crystal  case  theory  remark  passivation reaction energy (negative if exothermic) exchanging atoms with F2 molecules (Fermi level at mid-gap of Al0.25Ga0.75N) [eV]  passivation reaction energy (negative if exothermic) from HF, releasing 1/2 H2 (Fermi level at mid-gap of Al0.25Ga0.75N) [eV]
an N vacancy with added F near the interface of Al2O3 on Al0.25Ga0.75N(0001)  1.5 Å into the Al0.25Ga0.75N from interface 1, the Ga face, (0001), of Al0.25Ga0.75N against Al2O3  DFT-HSE06  one site in one model; the defect moves or rebonds away from this site; not checked against measurements  -3.47  -0.56